First-principles data

Compound	Space group	Case	Functional	Result	measured
MgO4Ti3	Cm, No. 8	-	r²SCAN+U	ρ 4.48 g/cm³; formation energy ΔEcp relative to the most competing phases 62 meV per atom; N(EF) 0.06 per eV per atom	-
AlFe2O4	Imma, No. 74	-	r²SCAN+U	ρ 4.70 g/cm³; formation energy ΔEcp relative to the most competing phases 56 meV per atom	-
Nb2O5Ru	P-1, No. 2	-	DFT-r2SCAN	ρ 5.45 g/cm³; formation energy ΔEcp relative to the most competing phases 67 meV per atom; cohesive energy of the solid 6.63 eV per atom; N(EF) 0.12 per eV per atom	-
CuMoN4Zr2	P6_3/mmc, No. 194	-	DFT-r2SCAN	ρ 6.62 g/cm³; formation energy ΔEcp relative to the most competing phases 291 meV per atom; cohesive energy of the solid 5.93 eV per atom; N(EF) 0.55 per eV per atom	-
rock-salt PY	-	-	r²SCAN+rVV10	ρ 4.38 g/cm³; cohesive energy of the solid 5.83 eV per atom; N(EF) 0.077 per eV per atom	density = 4.32 g/cm³ (X-ray), cohesive energy = 1051 kJ/mol (heats of formation)
Ba2S5ZnZr	Pca2_1, No. 29	no spin	DFT-r2SCAN	ρ 4.15 g/cm³; cohesive energy of the solid 4.81 eV per atom	-
Ca2FeO4	Cmce, No. 64	-	DFT-r2SCAN	ρ 4.04 g/cm³; formation energy ΔEcp relative to the most competing phases -5 meV per atom; cohesive energy of the solid 5.44 eV per atom; N(EF) 0.12 per eV per atom	-
BaBiO6SrTb	F-43m, No. 216	-	DFT-r2SCAN	ρ 7.25 g/cm³; formation energy ΔEcp relative to the most competing phases 56 meV per atom	-